Task: estimate the HSE06 result for lithium gallate (LiGaO2) (I-42d, no. 122).
Answer: heat of formation -2.10 eV atom⁻¹

Task: estimate the HSEsol result for Be2B2O5 (P21, no. 4).
Answer: magnetic moment per atom 0.00 Bohr magnetons per atom

Task: estimate the r2SCAN result for NaHoP4O12 (P21/c, no. 14) (remark: 4f moments left out).
Answer: magnetic moment per atom 0.00 Bohr magnetons per atom

Task: estimate the HSE06+D3 result for PtTeO3 (Pnma).
Answer: heat of formation -0.65 eV atom⁻¹

Q: What does r2SCAN+rVV10 give for Cs2AgCl3 (Pnma)?
A: The mass density is 3.95 g/cm^3, the energy relative to competing phases is 6 meV/atom and the cohesion energy is 3.23 eV atom⁻¹.

Task: estimate the r2SCAN result for AlHf7Ge15O44(AsO4) (P1).
Answer: heat of formation -2.36 eV atom⁻¹

Q: What does r2SCAN+rVV10 give for the KLa2Te3 (10-12) surface (P-3m1, no. 164)?
A: The surface formation energy is 0.46 J/m².

Task: estimate the r2SCAN result for ScVN (P4/nmm, no. 129).
Answer: mass density 4.87 g/cm^3, energy relative to competing phases 88 meV/atom, cohesion energy 5.86 eV atom⁻¹ and density of states at the Fermi level 0.40 per eV per atom

Task: estimate the r2SCAN result for the BaZr2N3 (0001) surface (P-3m1, no. 164).
Answer: workfunction 2.79 eV

Task: estimate the r2SCAN result for CoRuGa2 (Fm-3m, no. 225).
Answer: magnetic moment per atom 0.00 Bohr magnetons per atom

Q: What does r2SCAN give for Mn2Pd (I4/mmm, no. 139)?
A: The mass density is 8.05 g/cm^3, the energy relative to competing phases is 21 meV/atom, the cohesion energy is 3.86 eV atom⁻¹ and the density of states at the Fermi level is 0.67 per eV per atom.

Q: What does PBEsol give for CaBe5 (P6/mmm, no. 191)?
A: The heat of formation is 0.10 eV atom⁻¹.

Task: estimate the r2SCAN result for a hydrogen interstitial (H_{i}) in K3Au2In5 (Ibam, no. 72).
Answer: difference in total cell magnetic moment (with minus without one interstitial H atom) 0.00 Bohr magnetons

Task: estimate the derived from HSE06, and from the study of self-trapping (r2SCAN, with the carrier's self-interaction removed), with any spin-orbit correction result for KTaMoO6 (P2, no. 3).
Answer: theoretical energy gap, corrected for any spin-orbit coupling, minus the depth of the self-trapped electron state below the CBM 2.01 eV

Task: estimate the r2SCAN result for B23C18N23 (Cm, no. 8).
Answer: mass density 2.19 g/cm^3, energy relative to competing phases 36 meV/atom and cohesion energy 7.03 eV atom⁻¹

Q: What does HSE06 give for CsCu2Al3O6 (P21/m, no. 11)?
A: The theoretical bandgap is 0.00 eV.